Within r2SCAN, the Σ87 (11 -7 2)[11-2] symmetric tilt grain boundary in bcc Mo (remark: this method missed its lab check) is found to have a GB energy of 2.206 J/m² and an excess volume divided by interface area, δV of 0.29 Å.

The reaction GeH4(g) → GeH3* + H* (dissociative adsorption; GeH3 goes to the C atom and H to the Si atom) at an atom of a step's edge and the lower terrace's nearest (bare C and bare Si) on stepped 4H-SiC(0001) surface with bilayer steps, H-terminated except at the reaction site (lateral cell area of 2.62 nm²) was studied in transition-state theory on RPBE//r2SCAN+rVV10 (remark: r2SCAN+rVV10 missed its lab check on barriers; a barrierless path may exist; a lower path may exist), where its log10 of the gas-surface reaction rate in s⁻¹ per free site at a reactant gas pressure of 1 Torr and 1100 °C equals 1.9, its log10 of the gas-surface reaction rate in s⁻¹ per free site at a reactant gas pressure of 1 Torr and 1350 °C equals 2.3 and its log10 of the gas-surface reaction rate in s⁻¹ per free site at a reactant gas pressure of 1 Torr and 1600 °C equals 2.5.

A tin interstitial in monoclinic Ga2O3 (lowest-energy structure on the migration pathway) was studied in PBEsol (remark: a rival form or path lies close; not checked against measurements), where its defect relaxation volume in charge state +2 at EF = E_VBM equals 25.2 Å^3 and its V_rel (q = +2, EF = CBM) equals 39.9 Å^3.

scission of surface-bound CCHCCCH(C)O into surface-bound CCHCC and CCHO on Ru(10-15) was studied in harmonic transition-state theory on RPBE//rev-vdW-DF2, where its log10 of the forward rate coefficient in s⁻¹ at 200 °C equals 8.3, its log10 of the forward rate coefficient in s⁻¹ at 300 °C equals 9.2, its log10 of the forward rate coefficient in s⁻¹ at 400 °C equals 9.9 and its log10 of the reverse rate constant in s⁻¹ at 300 °C, per site at unit coverages equals -3.1.

An O atom (bonded to 2 Si at 1.62 Å with an angle of 166°; 2.3 Å from the defect's centre; 1.8 Å into the amorphous SiO2 from the interface at the C face (000-1) of 4H-SiC) at interstitial H (charge 0; spin moment 1 μB; 0.3 Å into the amorphous SiO2 from the interface at the C face (000-1) of 4H-SiC) in a stack of SiO2 on polar 4H-SiC surfaces was studied in HSE06 ΔSCF (remark: atoms' shifts narrowly missed their lab check; one small model of the interface; the mean of any spin-split line), where its O 1s binding energy shift relative to the average inside the defect-free amorphous SiO2 equals -0.37 eV.

cleavage of the CoCl–F bond in gas-phase CoFCl was studied in r2SCAN-D4//ωB97X-D3(BJ) (remark: not checked against measurements), where its bond dissociation energy D_0 equals 5.06 eV.

An O atom (bonded to 2 In and 1 Ga; to 2 In, 1 Ga and 1 Zn without the defect; 3.13 Å from the defect) at an O vacancy (charge +2; the missing O was bonded to 3 In; nearest metals In at 2.4 Å, In at 2.6 Å, In at 2.9 Å, In at 2.9 Å and Zn at 3.2 Å) in amorphous In-Ga-Zn oxide (In:Ga:Zn = 10:1:1) was studied in r2SCAN (remark: not checked against measurements; a learned potential made the glass; without the cell's charged background, about 0.2 eV higher per unit of positive charge; with the core hole its sign may differ), where its O 1s binding energy shift in the initial-state approximation, relative to the O mean in the pristine film equals -0.07 eV and its initial-state ΔBE(O 1s) vs. the same atom without the defect equals 0.16 eV.

Si(CH3)2(OC(CH3)(CHC(CH3)(O)))/Co(0001) was studied in optB88-vdW//rev-vdW-DF2 (remark: the same calculation in rev-vdW-DF2 missed its lab check), where its formation energy w.r.t. CH4(g) + H2O(g) + SiH4(g) + H2(g) equals 3.23 eV.

Within rev-vdW-DF2 on r2SCAN+rVV10 geometries, Sr single atom on pristine 1T-phase ZrS2 monolayer, free-standing (remark: the same calculation in r2SCAN+rVV10 missed its lab check; may not be converged) is found to have an energy at the penetration transition state, referenced to the free atom of 1.28 eV.

Within rev-vdW-DF2//r2SCAN+rVV10, the initially bare rutile SnO2(110) surface at HCl coverage of 0.8 nm⁻² (A = 1.29 nm² per surface cell) (remark: sensitive to the slab's thickness) is found to have a shift of the vacuum level from the unmodified surface, relative to the potential deep in the slab of 0.00 eV.

AlMe3 adsorbed on bare AlN(10-10) (coverage 1.08 per nm², intact) was studied in HSE06-D3//r2SCAN+rVV10 (remark: not checked against measurements; at best metastable, as a reacted form is lower in r2SCAN+rVV10), where its E_ads (vs. ½ Al2Me6) equals -2.72 eV.

H at the coincidence interface of Cu(111) with Ru(0001) (most stable interstitial site, one solute atom per 0.72 nm², matched at 13:12 surface cells, rotated by 16.1°, Ru strained by -2.7% and -2.7%) was studied in r2SCAN (remark: not checked against measurements; an idealized interface, with no sites tried inside the Ru), where its E_seg relative to an interstitial site in bulk Cu (negative if bound) equals -0.34 eV.

Within PBE0-D3(BJ)//ωB97X-D3(BJ), the gas-phase dissociative electron attachment e⁻ + MoOCl(OMe) → MoOCl⁻ + OCH3 (remark: not checked against measurements; a ground state's spin is unsure) is found to have an Eth (thermochemical, 0 K) of 2.66 eV.

gaseous Ru(C6H6)2 (name: bis(benzene)ruthenium) was studied in ωB97X-D3(BJ), where its min. Ru-C distance (centre to ligand) equals 2.111 Å, its max. central atom-ligand distance d(Ru-C) equals 2.999 Å and its C6H6-Ru-C6H6 angle equals 165 degrees.

Within CCSD(T)//ωB97X-D3(BJ), cleavage of the RuO(OH)–O bond in gas-phase RuO2(OH) (remark: not checked against measurements; some of this molecule's thresholds have a large triples correction; a ground state's spin is unsure) is found to have a bond dissociation energy D_0 of 4.86 eV.

the reaction in which HO2⁻ in water oxidizes the silicon–silicon bond of the Si model cluster SiHF2-SiH3 (multistep oxidation in 1 M etchant with 3 extra explicit solvent waters) was studied in ωB97M-V/SMD//B3LYP-D4 (remark: this method missed its lab check), where its relative Gibbs energy of the post-reaction complex (25 °C, separated reactants as zero) equals -606.6 kJ/mol.

an isolated pair of neutral Ne and Br atoms (lowest electronic state found, positive if the Br end is positive) was studied in scalar-relativistic r2SCAN, where its dipole moment at a separation of 0.45 Å equals 0.46 D, its dipole moment at a separation of 0.5 Å equals -0.49 D, its dipole moment at a separation of 0.6 Å equals -0.16 D, its dipole moment at a separation of 0.7 Å equals 0.00 D, its dipole moment at a separation of 0.8 Å equals -0.30 D and its dipole moment at a separation of 0.9 Å equals -0.64 D.

Within r2SCAN+rVV10, the reaction O-H* + MoOCl4 → O-MoOCl3* + HCl (first ligand exchange) on hydroxylated α-Al2O3(0001), with 15.3 bridging OH per nm² (1.37 nm² cell) is found to have a Mo-O bond length of the newly formed bond in the product of 1.78 Å.

Within RPBE on rescaled r2SCAN geometries, a freestanding 2.23-nm-thick (110)-oriented thin film of cubic NiAl [No. 221] (11-atomic-layer-thick film) (remark: not checked against measurements) is found to have an excess energy with respect to bulk at 0 K of 0.098 eV atom⁻¹ and a surface excess energy based on nominal area at 0 K of 1.44 J/m².

The reaction IiPr → C9H15N2* + H* (by C-H scission, on the surface's metal atoms; IiPr = 1,3-diisopropylimidazol-2-ylidene) on clean TiN(100) (slab cell with a surface area of 1.16 nm²) was studied in r2SCAN+rVV10 (remark: this method missed its lab check on barriers), where its TS energy relative to separated reactants equals -0.07 eV.

H3PO4-mediated Si–O cleavage in the Si(OH)3-OAs(OH)2 model of arsenic-doped oxide in aqueous solution (explicit solvation by 3 further H2O, 1 mol dm⁻³ etchant, by an associative mechanism) was studied in ωB97M-V/SMD//B3LYP-D4 (remark: this method missed its lab check), where its ΔG(separated reactants → reactant complex) at 25 °C equals 18.5 kJ/mol, its relative Gibbs energy of TS1 (Si-O formation, 25 °C, separated reactants taken as zero) equals 62.5 kJ/mol, its free energy of intermediate 1 (adduct) at 25 °C with respect to the separated reactants equals 54.0 kJ/mol, its Gibbs free energy change from the separated reactants to the second intermediate, an adduct, at 25 °C equals 59.2 kJ/mol, its G(TS3, Si-O breaking) − ΣG(isolated reactants) at 25 °C equals 63.7 kJ/mol and its relative Gibbs energy of the post-reaction complex (25 °C, separated reactants as zero) equals 12.2 kJ/mol.

monoclinic Hf0.5Zr0.5O2 (P21/c) alloyed with Si at 6.25% of the metal sites (polar-phase (111) in-plane lattice, ε∥ = +1%, this phase in its lowest-energy epitaxial orientation, single quasirandom Hf15Zr15Si2O64 supercell) was studied in r2SCAN+rVV10 (remark: not checked against measurements; the monoclinic phase is strongly distorted), where its calculated electronic band gap (counting any defect levels) equals 4.5 eV.

Within ωB97M-V/SMD//B3LYP-D4, the first intermediate in the aqueous cleavage of the Al-O bond of Al(OH)2(H2O)-OSi(OH)3 (a cluster model of a silicate of Al) by HF (3 further explicit waters, etchant at 1 mol/L, a path on which the metal first binds the new group; at this point: with the bond whole and a new group other than water on the metal) is found to have a Wiberg bond index (WBI) for the Al-O bond to the departing group of 0.58, a central Al atomic charge (IAO) of 1.61 e, an IAO charge on the leaving O of -1.07 e and a Wiberg bond order of the new Al–F bond of 0.56.

RuCpEt(CO)2 adsorbed on dried amorphous SiO2, with strained, exposed Si and 1.4 free OH per nm² (coverage 0.69 per nm², intact) was studied in HSE06-D3//r2SCAN+rVV10 (remark: the same calculation in r2SCAN+rVV10 missed its lab check; one small patch, and a learned potential made the glass; the surface is metastable, as it has a lower form), where its adsorption energy (negative if bound) equals -0.96 eV.

the gas-phase reaction AlMe2(NEt2) → AlMe(NEt2) + Me was studied in a collision-limit estimate on PBE0-D3(BJ) (remark: not checked against measurements), where its upper bound on log10(k∞/s⁻¹) at 200 °C equals -18.6, its upper bound on log10(k∞/s⁻¹) at 300 °C equals -12.1 and its upper bound on log10(k∞/s⁻¹) at 400 °C equals -7.6.

An arsenic-on-silicon substitution in β-Si3N4 (q = -1, As relaxed off-site to a vacancy–interstitial-like geometry, no electron–phonon scattering, defect density 1e20 cm⁻³, isotropic average) was studied in PBEsol (partly with r2SCAN force constants) + T-matrix and Boltzmann transport (remark: the same calculation in r2SCAN missed its lab check on dopants that give free carriers; the defect's scattering is probably a little low; may not be converged in the phonon mesh; this method makes the pure crystal's conductivity far too high), where its Δ(1/κ) at 300 K equals 8.6 m K/kW.

A Ga atom (bonded to 3 O and 1 H; to 4 O without the defect; 1.84 Å from the defect) at an O vacancy holding two H (charge +2; as one H on metal and a hydroxyl; the missing O was bonded to 3 Ga; nearest metals Ga at 1.8 Å, Ga at 1.9 Å, Ga at 2.2 Å, Ga at 3.4 Å and Ga at 3.7 Å) in amorphous ternary oxide containing gallium and zinc in a mole ratio of 5 to 1 was studied in LAK on r2SCAN geometries (remark: such values missed their lab check; a learned potential made the glass), where its ⁷¹Ga quadrupolar coupling constant C_Q equals 47.1 MHz.

Within LDA on rescaled PBEsol geometries, the type-B ledge (close-packed, with a triangular microfacet as its riser) on the (111)-oriented surface of CoSi2 (unreconstructed fluorite lattice, single-height step modelled by a stepped (221) surface, terraces 10.8 Å across capped by a whole Si-Co-Si triple layer, third most favourable edge in PBEsol with chemical potentials halfway between their limits, 4-coordinate Co as the most undercoordinated atom, 1 Si atom missing per repeat compared with the bulk and terraces) (remark: the same calculation in r2SCAN+rVV10 missed its lab check) is found to have a step-edge formation energy per repeat (Δμ at the centre of the window between the elemental limits) of 1682 meV, a ledge energy per unit length at the centre of the chemical potential window set by the pure elements of 450.0 meV/Å, a step energy per repeat unit under Co-rich conditions (Δμ_Co = 0 relative to elemental Co) of 1220 meV and a step energy per repeat unit under Si-rich conditions (Δμ_Si = 0 relative to elemental Si) of 2144 meV.

Within ωB97M-V//ωB97X-D3(BJ), the reaction Co(CO)(NO)(N2)⁺(g) → Co(NO)(N2)⁺(g) + CO(g) (remark: not checked against measurements; spin-contaminated) is found to have a dissociation energy D_0 of 1.13 eV.

A copper-on-boron substitution in cubic BN [No. 216] (in the q = -2 charge state) was studied in r2SCAN, where its distance between Cu and its 4 nearest N neighbours equals 1.83 Å and its radial force constant kr between Cu and each of its 4 nearest N neighbours equals 16.2 eV/Å².

A surface Ru atom (bonded to H, 6 Al and 4 Ru, and to Si of the adsorbate; 0.1 Å above the adsorbate-free surface's top heavy atom) beside reacted SiH2 (split into SiH (on Ru) and H (on Ru)) on clean RuAl(110) (surface coverage 1.00 nm⁻²) was studied in RPBE ΔSCF on r2SCAN+rVV10 geometries (remark: its lab check passed, but had no case like this; other products may be lower), where its ΔEB(Ru 3d5/2) relative to the substrate line equals 0.36 eV.

Within RPBE, V_Rh on RhAl(111) (CsCl prototype, Al termination) (ideal bulk truncation, energetically most favorable termination) (remark: the same calculation in r2SCAN missed its lab check on pure metals' adatoms; this ideal face wouldn't be stable in equilibrium) is found to have a migration energy barrier of 2.15 eV and a total activation energy of diffusion (E_form + E_mig), stoichiometric crystal at 300 °C of 2.71 eV.